crystal, case, method, remark, "ΔE_seg (reference: solute at its most stable site in bulk Ru, negative = favourable) [eV]"
interstitial O at the asymmetric 86° grain boundary (8 -9 1 5)/(4 -3 -1 -15) in hcp Ru, "site ranked 89 of 143 from the most stable by a learned potential, 0.97 solute atoms per nm²", r2SCAN, not checked against measurements; may depend on the cell's size, -0.84